formula  system  functional  remark  log10 of the rate constant of crossing the barrier in s⁻¹ (from the adsorbed state, 300 °C)  log10 of the rate constant of crossing the barrier in s⁻¹ (from the adsorbed state, 400 °C)
alpha-cristobalite SiO2 (101) surface, single silanol coverage 4.9 /nm²  reaction O-Cu(dmap)* + H2O → O-Cu(OH)* + Hdmap (co-reactant's ligand exchange; following O-H* + Cu(dmap)2 → O-Cu(dmap)* + Hdmap; the grafted Cu is bonded to one O and one OH of the surface; dmap = 1-dimethylamino-2-propoxo), 1.63 nm² cell  transition-state theory on r2SCAN+rVV10  this method missed its lab check on barriers; the products lie above the transition state; the reference surface relaxed to a lower form  5.1  6.2